Computed values

Task: estimate the PBEsol on HSE06 geometries result for the Se_O defect in monoclinic ZrO2 (charge +3, spin 1/2, on the O site with 3 Zr at a mean 2.09 Å, about C1 symmetry, nucleus: Zr with 6 O at 2.03 to 2.33 Å and 1 Se at 2.98 Å, 2.98 Å from the atom with the most spin) (remark: this charge is never the stable one; the isotropic part lacks core polarization).
Answer: axial hyperfine parameter b of ⁹¹Zr (defined by A∥ = a + 2b) -5.64 MHz